{"formula": "hexagonal molybdenum monocarbide", "sg": "P-6m2", "case": "ruthenium diffusion via vacancies, substituting for C, as a complex with a vacant C site", "xc": "r2SCAN", "remark": "not checked against measurements; may not be converged with the cell's size; the host rearranges differently round the pair and the lone vacancy", "Eb(solute–vacancy), with Eb > 0 for attraction [eV]": 1.38}
{"formula": "PF2 adsorbed on the Al/Rh termination of RhAl(110)", "xc": "optB88-vdW//rev-vdW-DF2", "remark": "the same calculation in rev-vdW-DF2 missed its lab check", "reaction energy to form it from the gases HF, PH3 and H2 [eV]": -2.51}
{"formula": "clean (110) facet of Mo", "case": "tetrakis(dimethylamido)hafnium adsorbed on a full inhibitor layer of butylphosphonic acid (bound by BuPO3H2 → PC4H10O3* + ½ H2; 5.9 per nm²), 1.54 nm² periodic slab model", "xc": "r2SCAN+rVV10", "remark": "not checked against measurements", "non-dissociative adsorption energy (negative if bound) [eV]": -0.55}
{"formula": "gaseous N2H2", "case": "name: diazene", "xc": "ωB97X-D3(BJ)", "ω_1 (harmonic, 6 modes in ascending order) [cm^-1]": 1358, "ω_2 (harmonic, 6 modes in ascending order) [cm^-1]": 1363, "ω_3 (harmonic, 6 modes in ascending order) [cm^-1]": 1614, "ω_4 (harmonic, 6 modes in ascending order) [cm^-1]": 1706, "ω_5 (harmonic, 6 modes in ascending order) [cm^-1]": 3292, "ω_6 (harmonic, 6 modes in ascending order) [cm^-1]": 3319}
{"formula": "orthorhombic molybdenum diphosphide", "sg": "Cmc21", "xc": "r2SCAN+rVV10//rev-vdW-DF2", "remark": "not checked against measurements", "harmonic formation enthalpy at 298 K relative to solid Mo and black P [eV/atom]": -0.578}
{"formula": "beta-Ga2O3", "sg": "C2/m", "case": "interstitial N, net spin 1 μB at charge +2 and 2 μB at charge +1, in a metastable form at charge +2", "xc": "r2SCAN", "remark": "from an extrapolated curve; such values missed their lab check", "energy released on relaxing charge state +2 from the equilibrium geometry of charge state +1 to its own [eV]": 1.25, "HR factor, q = +2, starting at the q = +1 geometry": 48}
{"formula": "Al(N(CH3)2)2Br/Al3Ta(110) (Al-terminated)", "xc": "RPBE//rev-vdW-DF2", "remark": "the same calculation in rev-vdW-DF2 missed its lab check on binding energies", "harmonic-oscillator adsorption free energy at 10 Pa, 200 °C [eV]": 0.04, "harmonic-oscillator adsorption free energy at 10 Pa, 300 °C [eV]": 0.36, "harmonic-oscillator adsorption free energy at 10 Pa, 400 °C [eV]": 0.68}
{"formula": "gas-phase dissociative electron attachment e⁻ + Ta(NEt)F3 → TaF3 + NEt⁻", "xc": "ωB97M-V//ωB97X-D3(BJ)", "remark": "not checked against measurements", "thermodynamic energy threshold E_thr at 0 K [eV]": 5.41}
{"formula": "amorphous In-Ga-Zn oxide (In:Ga:Zn = 4:1:1)", "case": "In atom (bonded to 5 O at 2.05 to 2.19 Å) (the higher in coupling of 2 such), defect-free, quenched sample 4", "xc": "LAK on r2SCAN geometries", "remark": "such values missed their lab check, which had only other elements; a learned potential made the glass", "¹¹⁵In quadrupolar coupling constant C_Q [MHz]": 106}
{"formula": "orthorhombic disilicon dinitride oxide", "sg": "Cmc21", "case": "hydrogen–vacancy defect pair (H_i–v_O), charge +1, Cs symmetry, local vibrational mode: the highest of 2", "xc": "r2SCAN", "remark": "the H fills the vacancy; rough, as the stretch pulls hard on its neighbours", "harmonic vibrational frequency [cm^-1]": 1542}
{"formula": "amorphous In-Ga-O with In:Ga = 1:1", "case": "In atom (bonded to 5 O at 2.04 to 2.24 Å), quenched, defect-free, sample ID 2", "xc": "r2SCAN", "remark": "such values missed their lab check, which had only other elements; a learned potential made the glass", "¹¹⁵In quadrupolar coupling constant C_Q [MHz]": -222, "quadrupolar asymmetry": 0.55}
{"formula": "m-zirconium(IV) oxide", "case": "chromium on the zirconium site (Cr_Zr), N↑ − N↓ equivalent to 0 μB at q = +2 and 1 μB at q = +1", "xc": "HISS", "remark": "the same atoms are lower as another defect; the spin is unsure; a lower electronic state was found; the host also self-traps holes; such barriers missed their lab check, and real ones can be far lower", "classical barrier for hole capture at charge state +1 (configuration-coordinate diagram) [eV]": 0.18, "non-radiative hole-capture barrier by Marcus theory, starting from charge state +1 [eV]": 0.15}
{"formula": "reaction Al(Me-amd)Cl2* → Al(Me-amd)Cl* + Cl* on Al-terminated θ-CuAl2(001)", "case": "Me-amd: N,N'-dimethylacetamidinate", "xc": "harmonic transition-state theory on RPBE//rev-vdW-DF2", "log₁₀ of the forward rate constant kf (s⁻¹) at 200 °C": 9.0, "log₁₀ of the forward rate constant kf (s⁻¹) at 300 °C": 9.7, "log₁₀ of the forward rate constant kf (s⁻¹) at 400 °C": 10.2, "common logarithm of the rate constant of the back reaction in s⁻¹ per site, at 300 °C and unit coverages": 7.1, "log10 of the reactive uptake coefficient per gas-surface collision at T = 300 °C": -11.1}
{"formula": "cubic gallium monophosphide", "case": "aluminum on the gallium site (Al_Ga), charge-neutral", "xc": "HSE06", "direction-independent on-site spring constant k of aluminum [eV/Å²]": 11.7}
{"formula": "monoclinic hafnium(IV) oxide", "case": "sulfur on the oxygen site (S_O), direction-averaged, with 1 × 10²⁰ cm⁻³ of neutral defects on threefold O sites, S in a relaxed off-centre position", "xc": "r2SCAN + T-matrix and Boltzmann transport", "remark": "this method missed its lab check; the host's anharmonic force constants fit less well than usual", "κ_lat(200 K) [W m-1 K-1]": 16.5, "κ_lat(400 K) [W m-1 K-1]": 8.43, "κ_lat(600 K) [W m-1 K-1]": 5.86}
{"formula": "corundum (aluminum(III) oxide)", "case": "hydrogen–vacancy defect pair (H_i–v_O), charge 0, spin 1/2, about C1 symmetry, nucleus: Al with 1 H at 1.81 Å and 5 O at 1.85 to 2.04 Å, 3.6 Å from the atom with the most spin", "xc": "HSE06", "remark": "this charge is never the stable one; the isotropic part lacks core polarization", "isotropic ²⁷Al HFCC [MHz]": 44.9, "axial part b of the aluminum-27 hyperfine interaction (A∥ = A_iso + 2b) [MHz]": 3.33}